First-principles data

AuSbO4 (space group Cmmm)
functional: HSE
calculated band gap energy E_g of the free-standing monolayer: 2.69 eV

PdCl2 (space group P21/c)
functional: r2SCAN+rVV10
calculated band gap energy E_g of the free-standing monolayer: 1.20 eV
calculated minimum vertical band gap of the free-standing layer: 1.47 eV

MgGa2S4 (space group R-3m)
functional: HSE
calculated band gap energy E_g of the free-standing monolayer: 2.44 eV

UBr2Cl (space group Cmcm)
functional: HSE
calculated band gap energy E_g of the free-standing monolayer: 2.15 eV

VF4 (space group Pmna)
functional: r2SCAN+U+rVV10
calculated band gap energy E_g of the free-standing monolayer: 2.13 eV
calculated minimum vertical band gap of the free-standing layer: 2.15 eV

Nb3TeI3Cl4 (space group P3m1)
functional: r2SCAN+rVV10
calculated band gap energy E_g of the free-standing monolayer: 1.06 eV
calculated minimum vertical band gap of the free-standing layer: 1.08 eV
calculated E_g (monolayer, with SOC): 1.04 eV

Al4(P2S6)3 (space group C2)
functional: r2SCAN+rVV10
calculated band gap energy E_g of the free-standing monolayer: 2.67 eV

CrTa2S6 (space group C2/m)
functional: r2SCAN+rVV10
calculated band gap energy E_g of the free-standing monolayer: 0.00 eV

SiSe2 (space group Cmc21)
functional: HSE
calculated band gap energy E_g of the free-standing monolayer: 2.08 eV

NbS2 (space group R3m)
functional: HSE
calculated band gap energy E_g of the free-standing monolayer: 0.69 eV

C10H12CdN4O4 (space group P-1)
functional: HSE
calculated band gap energy E_g of the free-standing monolayer: 5.04 eV

C8H4CaO4 (space group P21/c)
functional: r2SCAN+rVV10
calculated band gap energy E_g of the free-standing monolayer: 4.29 eV
calculated minimum vertical band gap of the free-standing layer: 4.29 eV

P2S3 (space group Pmn21)
functional: r2SCAN+rVV10
calculated band gap energy E_g of the free-standing monolayer: 2.73 eV
calculated minimum vertical band gap of the free-standing layer: 2.85 eV

AlGeTe3 (space group P-31m)
functional: HSE
calculated band gap energy E_g of the free-standing monolayer: 1.99 eV

Zr3Te2 (space group I4/mmm)
functional: r2SCAN+rVV10
calculated band gap energy E_g of the free-standing monolayer: 0.00 eV

HoTmGeBr2 (space group P3m1)
functional: r2SCAN+rVV10
remark: 4f levels left out
calculated band gap energy E_g of the free-standing monolayer: 0.34 eV
calculated minimum vertical band gap of the free-standing layer: 0.78 eV